compound	case	method	zero-point energy [eV]
gaseous Zn(SiMe3)2	name: bis(trimethylsilyl)zinc	ωB97X-D3(BJ)	6.094